First-principles data

Cl on S's site in free-standing monolayer 1T-PtS2 / r²SCAN+rVV10 (remark: such values missed their lab check) / transition level above valence band (+1/0): 1.03 eV / transition level below conduction band (+1/0): 1.04 eV / transition level relative to the vacuum level (+1/0): -5.65 eV / transition level above valence band (0/-1): 2.06 eV / transition level below conduction band (0/-1): 0.00 eV / transition level relative to the vacuum level (0/-1): -4.62 eV
single Al interstitial in amorphous SiO2 containing one OH group for every six Si atoms, mean over cells' lowest sites / HSE06 on r²SCAN geometries (remark: not checked against measurements; the glass is a bond-switching model) / transition level above valence band (+3/+1): 1.84 eV
GeSi3 in P-4m2, tetragonal, K_i center, an ordered alloy / r²SCAN with HSE06 band edges + a hydrogenic model with r²SCAN's band mass (remark: a lower state may be missing; this method missed its lab check) / transition level above valence band (+1/0): 0.90 eV / transition level below conduction band (+1/0): 0.03 eV
cuprite Cu2O, La_Cu center / HSE (remark: spin-orbit coupling matters here, and is left out; a less sure level; less sure for a partly filled d or f shell) / transition level above valence band (+2/+1): 1.27 eV / transition level below conduction band (+2/+1): 0.76 eV
rutile SnO2 in P42/mnm, tetragonal, P_i center / DD-RSH-CAM + a hydrogenic model with r²SCAN's band mass (remark: a lower state may be missing; the host's gap may be too wide; this method missed its lab check) / transition level above valence band (+3/+2): 3.92 eV / transition level below conduction band (+3/+2): 0.22 eV / transition level above valence band (+2/+1): 4.04 eV / transition level below conduction band (+2/+1): 0.10 eV / transition level above valence band (+1/0): 4.12 eV / transition level below conduction band (+1/0): 0.03 eV
YAG (Y3Al5O12), B_i center / DD-RSH-CAM (remark: a lower state may be missing; the host's gap may be too wide; this method missed its lab check) / transition level above valence band (+3/+1): 5.92 eV / transition level below conduction band (+3/+1): 2.17 eV
monoclinic HfO2, Re_Hf center, net spin 2 μB at charge +1 and 3 μB at charge 0 / HISS (remark: this method missed its lab check) / transition level above valence band (+1/0): 3.34 eV / transition level below conduction band (+1/0): 3.24 eV
3C-SiC, Cl_i center / r²SCAN with HSE06 band edges (remark: a lower state may be missing) / transition level above valence band (+1/0): 2.14 eV / transition level below conduction band (+1/0): 0.09 eV
ferroelectric LiTaO3, S_O center / DD-RSH-CAM / transition level above valence band (+4/+2): 3.16 eV / transition level below conduction band (+4/+2): 3.46 eV / transition level above valence band (+2/0): 3.49 eV / transition level below conduction band (+2/0): 3.13 eV
beta-Si3N4, P_N center, on the 6h site with 3 Si neighbours at a mean 1.74 Å / G0W0 from r²SCAN + r²SCAN relaxation energies (remark: a charge may not be stable; the carriers may be the host's own; the host's gap may be too narrow; not converged with the cell's size; not checked against measurements) / transition level above valence band (+2/+1): 0.30 eV
Cl substituting for Se in an isolated 2H-WSe2 monolayer biaxially stretched by 4% / rev-vdW-DF2 (remark: a shallow level, mostly set by the cell's size; depends on the cell's size; such values missed their lab check) / transition level above valence band (+1/0): 0.72 eV / transition level below conduction band (+1/0): 0.38 eV / transition level relative to the vacuum level (+1/0): -4.71 eV
zinc-blende SiGe, Nb_Si center, an ordered alloy, net spin 0 μB at charge +1 and 1 μB at charge 0 / r²SCAN (remark: one charge would lose its carrier to a band; this method missed its lab check) / transition level above valence band (+1/0): -0.06 eV / transition level below conduction band (+1/0): 0.84 eV